DFT results

* LiSrHTa2O7 [No. 40]: r2SCAN formation enthalpy -2.87 eV per atom
* BaSrCu2S2F2 [No. 99], neutral copper vacancy (VCu), 32-atom cell, from the pure elements: SevenNet-l3i5 (machine-learned potential) formation enthalpy -0.06 eV
* Hf8Al [I4/mmm]: r2SCAN density of states within about 0.2 eV of the Fermi energy 0.879 states/eV per atom
* FeCoNiGa [No. 119]: PBEsol density of states within about 0.4 eV of the Fermi energy 0.724 states/eV per atom, near-EF spin polarization -43.98 %, maximum local spin moment 2.684 μB